First-principles data

Q: What does Boltzmann equation in PET-MAD, on a structure that the potential relaxed and DFT didn't give for BaMg2Sb2 (#164) (temperature: 300, grain: 50)?
A: The ratio of coherences' conductivity κC to total lattice thermal conductivity at 300 K (Boltzmann equation, machine-learned force field) is 1 %, the four-phonon scattering fraction for heat-carrying phonons at 300 K (BTE, MLIP) is 12 %, the Λ50 at 300 K (phonon BTE, MLIP) is 40.2 nm and the orientationally averaged lattice thermal conductivity κ_lat with grain-boundary scattering (d = 50 nm, T = 300 K, ML potential, BTE) is 3.13 W/(m K).